DFT results

Within DFT-r2SCAN, Co1 Pd4 Zn5 (P4/mmm) is found to have an energy of formation of -0.46 eV per atom. Within DFT-r2SCAN, Ni3AuP8 (R-3) is found to have a states at Fermi level with spin-orbit coupling of 0.30 per eV per atom. Gd2 Ge1 I2 (P-3m1) was studied in r2SCAN+rVV10, where its theoretical band gap equals 0.36 eV. Within r2SCAN shifted to the HSE06 gap with spin–orbit coupling, Tl3Mg2SbS6 (C2/m) is found to have a refractive index at long wavelengths of 3.10, an electronic permittivity of 9.62, a refractive index at 589 nm of 3.17, a birefringence at long wavelengths of 0.657, a birefringence at 589 nm of 0.185 and an onset of direct absorption at 1 per μm of 0.59 eV. Within DFT-r2SCAN, the 193Ir nuclear gamma resonance (NGR) spectrum of Ir1 Mg1 Y1 (P-62m) is found to have a mean isomer shift against Ir metal of 2.11 mm/s. Within DFT-r2SCAN, Hf5Ir2In4 (Pbam) is found to have a states at the Fermi level of 0.24 per eV per atom. Within r2SCAN+rVV10, Hg2GeSe (Pmn21) is found to have a states at the Fermi level per eV per atom of its element (Hg 5d) of 0.007, a states at the Fermi level per eV per atom of its element (Ge 4s) of 0.029, a states at the Fermi level per eV per atom of its element (Ge 4p) of 0.057 and a states at the Fermi level per eV per atom of its element (Se 4p) of 0.069. C1 Co1 Y2 (Immm) was studied in r2SCAN+rVV10, where its permittivity at 633 nm (ε1) equals -0.21 and its permittivity at 633 nm (ε2) equals 15. Au2 Ca7 Rh2 (Imm2) was studied in DFT-r2SCAN, where its elastic constant (C11) equals 66.3 GPa, its elastic constant (C12) equals 37.9 GPa, its elastic constant (C13) equals 37.3 GPa, its elastic constant (C22) equals 62.6 GPa, its elastic constant (C23) equals 26.0 GPa and its elastic constant (C33) equals 63.1 GPa. Within r2SCAN+rVV10 shifted to the HSE06 gap, In2 Se3 (I4₁/amd) is found to have a refractive index at 589 nm (across c) of 3.18 and a refractive index at 589 nm (along c) of 3.17. Ta3Fe2Ru (P4/mmm) was studied in DFT-r2SCAN, where its states at Fermi level with spin-orbit coupling equals 0.59 per eV per atom and its cohesive energy with spin-orbit coupling equals 6.51 eV/atom. Within DFT-r2SCAN, Eu1 H1 Ni2 P1 (Cmcm) is found to have a nearest neighbours (Ni–H) of 1.88 Å, a nearest neighbours (Ni–P) of 2.27 Å and a nearest neighbours (Eu–H) of 2.53 Å. Within r2SCAN shifted to the HSE06 gap, Ag1 Mn1 O8 Se2 (P-1) is found to have a refractive index at 589 nm (at 53° from b) of 1.89, a refractive index at 589 nm (at 16° from a) of 1.98 and a refractive index at 589 nm (at 29° from c) of 2.00. Ba2 Ga3 Pt4 Si1 (P-4m2) was studied in DFT-r2SCAN, where its width of hyperbolic range equals 0.00 eV and its mean interband ε2 from 800 to 2500 nm equals 36. Within r2SCAN+rVV10, Cs3 I7 Th1 (Cm) is found to have a volume of 52.0 Å³ per atom. Within DFT-r2SCAN, Mg4 Pt1 Y1 (Pmma) is found to have an energy of formation of -0.48 eV per atom. Within DFT-r2SCAN, Nb5 Rh2 Ta5 (C2/m) is found to have a permittivity at 633 nm (ε1) of -11 and a permittivity at 633 nm (ε2) of 27. Zr2AgSn (P4/mmm) was studied in DFT-r2SCAN, where its resistivity times mean free path along worst axis equals 14.0 ×10⁻¹⁶ Ω m². Ca1 Mg1 O6 Si2 (C2/c) was studied in DFT-r2SCAN, where its hole mass (at 16° from c) equals 4.0 m_e, its hole mass (at 16° from the normal to the bc plane) equals 9.6 m_e and its hole mass (along b) equals 11 m_e. Na3Mg2NpO6 (C2/m) was studied in DFT-r2SCAN, where its net moment equals 0.17 μB per atom. Within r2SCAN+U+rVV10, Br5 Cu1 Mn1 Tl2 (Cmc2₁) is found to have a mean Bader charge (Tl) of 0.68 e, a mean Bader charge (Cu) of 0.51 e, a mean Bader charge (Mn) of 1.36 e and a mean Bader charge (Br) of -0.65 e. Within r2SCAN+rVV10, K1 S3 V1 (P2₁/m) is found to have an energy of formation of -1.11 eV per atom. Within DFT-r2SCAN, Co1 Rh3 (P6₃/mmc) is found to have a unscreened plasma energy of free electrons of 5.64 eV, a least unscreened plasma energy over polarisations of 5.29 eV, a lowest plasmon of 9.05 eV, a plasmonic quality −ε1/ε2 at 633 nm of 0.64, a sunlight absorbed by an opaque piece of 26 % and a daylight through a 10 nm film of 11 %. gamma-LiFeO₂ was studied in r2SCAN+U, where its largest spin moment within a sphere equals 3.96 μB. Experimentally, it has an ordered moment of 4.5 μB (tetragonal, for Fe, 77 K).